DFT results

W$_4$Mo$_4$Cr (space group Fmmm) by DFT (r2SCAN) => atomic volume 15.4 Å^3/atom
Cs2NbCl4I2 (space group I4/mmm), neutral I vacancy, 36-atom cell, from the pure elements by DFT (r2SCAN) => ΔE$_f$ 2.24 eV
CaYSe$_2$F (space group P4/nmm), neutral V$_\text{F}$ defect, cell size N$_{atoms}$ = 30 by DFT (PBEsol) => average DOS within approximately ±0.4 eV of the Fermi level 0.053 states/eV per atom
Mo2SSeTe2 (space group Cm, no. 8) by r2SCAN+D3(BJ) => formation energy from the elements -0.59 eV per atom
L12 Fe$_3$Ni (space group Pm-3m), (111) surface, 4.0-Å-thick slab by DFT (r2SCAN) (remark: doubtful: it includes the strain energy of another functional's geometry) => γ$_{surf}$ 2.16 J m-2
IrAl$_2$ (space group P-62m) by DFT (r2SCAN) => a-axis lattice constant 7.104 angstrom, unit cell dimension c 2.973 angstrom, density 9.440 g/cm³, mean nearest-neighbor separation 2.570 angstrom, shortest interatomic distance 2.512 angstrom
ScTaO$_4$ (space group I4$_1$/a) by DFT (PBEsol) => electron effective mass 1.64 m_0
Ga$_2$AlN$_3$ (space group Cc), C$_\text{N}$ defect (site 2 of 3), substitution level 1/24 by CAM-B3LYP => theoretical gap between the highest occupied and lowest unoccupied levels 4.094 eV, M$_{tot}$ per cell 1 Bohr magnetons, largest on-site spin moment 0.477 Bohr magnetons